Computed values

Q: What does DFT (r2SCAN) give for an O atom (bonded to 2 In and 1 Zn; 2.55 Å from the defect) at an O vacancy holding one H (charge -1; as H on metal; the missing O was bonded to 2 In, 1 Ga and 1 Zn; nearest metals Zn at 1.7 Å, Ga at 1.7 Å, In at 2.0 Å, In at 2.3 Å and Zn at 3.2 Å) in a-InGaZnO4 (cooling rate 3 K/ps) (remark: not checked against measurements; a learned potential made the glass; it may ionize in a larger cell; metals trap two of the electrons, and in HSE06 such forms are almost never as stable as charge +1; without the cell's charged background, about 0.2 eV higher per unit of positive charge; with the core hole its sign may differ)?
A: The initial-state O 1s binding-energy shift (relative to its element's mean in the defect-free film) is -0.52 eV and the initial-state O 1s binding-energy shift (relative to the same atom without the defect) is -0.28 eV.